Crystal  Symmetry  System  Functional  Electronic density of states near the Fermi level (within about 0.4 eV) [states/eV per atom]
A15 Ta3Au  Pm-3n  Pt substituting for Ta, 1 in 24  PBEsol  0.972
Sc2NO  R-3m  neutral V_Sc, 28-atom cell  r²SCAN  0.232